PBE predicts that PbSi9 [I-4] has a volume per atom of 22 Å3/atom.
revPBE predicts that ordered Cd₀.₅Zn₀.₅S [P3m1] has a volume per atom of 24 Å3/atom.
LDA gives ordered Mg₀.₈Zn₀.₂O [I4/m] a calculated Eg^dir of 3.863 eV.
PBE predicts that CuFeZr₂O₆ [R3] has a lattice constant a of 5.410 Å, a cell length c of 14.24 Å, a mass density of 5.491 g/cm³ and a mean nearest-neighbour (NN) spacing of 2.041 Å.